DFT results

intermetallic Pd₁₃Ga₅ (C2/m), neutral palladium-site vacancy | r²SCAN | change of the net moment by a vacancy: 0.00 μB
HfTiC (C2/m) | GGA-PBEsol | shear modulus: 70 GPa | Young's modulus: 180 GPa
layered hexagonal MoMgN₂ | HSE | electronic permittivity: 10.66 | lowest optical vibration at Γ: 124 cm⁻¹ | highest vibration at Γ, with the longitudinal shift: 830 cm⁻¹
Y₂Te₂S (Fddd) | HSE | calculated least direct gap: 1.49 eV | calculated band gap with spin-orbit coupling: 1.10 eV